Calculated properties

tetragonal Ga₄NiCo₃Ge₄ (space group I4̄2m, No. 121) | HSE (remark: not the ground state) | volume: 14.4 Å³/atom
orthorhombic PdMg₂O₄ (space group Cmmm, No. 65) | PBEsol+DMFT | largest lasting moment of a d shell in the paramagnet: 0.000 μB | largest instantaneous moment of a d shell: 1.098 μB